Calculated properties

compound  symmetry  theory  magnetic moment [μB/atom]
CuGdO2  R-3m  DFT-PBE  0.0
RbBr5  I4/mmm  r2SCAN+rVV10  0.0
Li7Ge2O6F3  R-3  r2SCANh  0.0
FeMnF5  C222_1  r2SCAN+U  0.0
BeB2S4  I-4  DFT-r2SCAN  0.0
VTcCl6  C2  HSE06+D3  0.0
SnPt2Hf2  P4/mbm  DFT-PBE  0.0
Th3As4  I-43d  DFT-r2SCAN  0.0
PbCsAs  P3m1  r2SCAN+rVV10  0.0
sodium trifluoroberyllate  P2_1/c  r2SCAN+rVV10  0.0
SbAsCl2F6  Pmmn  r2SCAN+D4  0.0
La3Te2I2  R-3m  r2SCAN+rVV10  0.0
AcLiCs2Br6  Fm-3m  r2SCAN+rVV10  0.0
Ir4Ni4TaSi  P-4m2  DFT-r2SCAN  0.0
PdNiNb  Imm2  DFT-r2SCAN  0.0
BAsO4  C2221  DFT-HSE06  0.0